crystal, space group, case, theory, remark, result
YMn2SnSi, "Cmcm, orthorhombic", -, PBEsol+DMFT, -, largest lasting moment of a d shell in the paramagnet 3.161 μB; largest instantaneous moment of a d shell 3.402 μB
Sc2CdO4, R3m, -, r²SCAN, -, volume 13.3 Å³ per atom
dimolybdenum carbide, "P-3m1, trigonal", -, PET-MAD-S 1.6 (machine-learned potential), -, volume 12.6 Å³ per atom
HgZn3STe3, "Amm2, orthorhombic", -, HSE, -, formation energy -0.55 eV per atom
Ca4Si2Se7S, "Pm, monoclinic", -0.8% biaxial strain in the (100) plane, PET-OMAD-S+D3(BJ) (machine-learned potential), -, "energy relative to the unstrained cell 0.730 meV/atom; mean in-plane stress, positive in tension -0.631 GPa"
Rh2PdAl3, P4/mmm, -, r²SCAN, -, density 8.020 g/cm³; mean distance to the nearest neighbour 2.592 Å; lattice constant a 2.942 Å; lattice constant c 9.403 Å; mean distance from the Pd site to its 8 nearest neighbours 2.651 Å
Ba3In2As3P, "C2, monoclinic", -, HSE, doubtful: it includes the strain energy of another functional's geometry, energy of mixing from Ba3In2P4 and Ba3In2As4 in the C2/c structure -6.669 meV/atom
SnPbGe3Si3, "Pm, monoclinic", -, SevenNet-0 (machine-learned potential), -, shear modulus (Hill average) 14.56 GPa; Young's modulus (Hill average) 40.12 GPa; highest zone-centre vibration of the computed cell 338.5 cm⁻¹; energy of mixing from Sn2Ge3Si3 and Pb2Ge3Si3 in the Amm2 structure 4.984 meV/atom; Poisson's ratio (Hill average) 0.378; longitudinal speed of sound in a polycrystal 3.847 km/s
RhNi2Zn3, "P4/mmm, tetragonal", -, r²SCAN, -, volume 12.2 Å³ per atom
aluminum niobate, "Pnc2, orthorhombic", +2.4% uniaxial strain along [100], vdW-DF-cx, -, volume 10.2 Å³ per atom
SrSb2SnO6, "R3, rhombohedral", -, MACE-MPA-0 (machine-learned potential), -, bulk modulus 35 GPa
AgCu2SbO4, "I-42m, tetragonal", -, SevenNet-l3i5 (machine-learned potential), doubtful: it relaxed to a cell whose proportions differ from the given one's by over 8%, lowest optical phonon at the zone centre (negative if imaginary) -48.00 cm⁻¹
ZrSc3Mo6Cr2, R3m, -, MACE-MPA-0 (machine-learned potential), -, lowest optical phonon at the zone centre (negative if imaginary) 82.21 cm⁻¹
Ba3La2Y2O9, "R3, rhombohedral", -, MGGAC, -, theoretical band gap 3.86 eV
Hf2ZrC2N, "I4mm, tetragonal", -, PET-OMAD-S (machine-learned potential), -, lowest optical phonon at the zone centre (negative if imaginary) 125.7 cm⁻¹
Ba4FeCoO6, "C2/m, monoclinic", -, CHGNet 0.3.0 (machine-learned potential), -, volume 18.2 Å³ per atom